Calculated properties

1. HfTiV2O8 in Immm: MACE-MPA-0 (machine-learned potential) highest zone-centre vibration of the computed cell 728.2 cm⁻¹, energy of mixing from TiVO4 and HfVO4 in the Cmmm structure 6.644 meV/atom
2. MnP-type platinum silicide, Ga_Si, 25% Ga doping: DFT-PBEsol density of states within about 0.4 eV of the Fermi level 0.214 states/eV per atom
3. gold in Fm-3m, Co_Au, 3.7% Co doping: DFT-PBEsol lattice constant a 4.065 Å, mean distance from the doped site to its 12 nearest neighbours 2.830 Å, change in volume per atom -1.224 %
4. AlAg in R-3m, (11-20)-oriented surface, film thickness 5.8 Å: DFT-PBEsol density of states within about 0.2 eV of the Fermi level 0.318 states/eV per atom
5. Ta2VC3 in C2/c, (010) surface, 9.3 Å film: SevenNet-0 (machine-learned potential) surface energy 2.65 J/m²
6. Al4CuTi in I-4m2, Pt_Cu, on 1 of 4 sublattice sites: DFT-PBE density of states within about 0.4 eV of the Fermi level 0.427 states/eV per atom
7. GeSn2S3Se3 in Cm, 2D form, 1 ML: r2SCAN+rVV10 mean distance to the nearest neighbour 2.542 Å, height between the outermost atoms 3.095 Å, lattice constant a 3.664 Å, lattice constant b 19.03 Å
8. BaSrHf2O6 in Amm2: PBEsol0 theoretical band gap 5.81 eV
9. 9R Li in R-3m, neutral Li vacancy (site 1 of 2), 48-atom cell, from the pure elements: WC (remark: doubtful: it includes the strain energy of another functional's geometry) formation energy 0.61 eV
10. gallium antimonide, film with its surfaces parallel to the (110) planes, approximately 9 Å thick: DFT-PBEsol electron affinity 3.89 eV
11. Ti2CN in Cmmm: DFT (LDA) density of states within about 0.4 eV of the Fermi level 0.319 states/eV per atom
12. TiZrHf2O8 in P2: RPBE (remark: doubtful: it includes the strain energy of another functional's geometry) formation energy -3.20 eV per atom